Formula & Space group & Theory & Remark & Density of states within about 0.4 eV of the Fermi energy [states/eV per atom] \\
\hline
rock salt InN & No. 225 & PBEsol & doubtful & 0.028 \\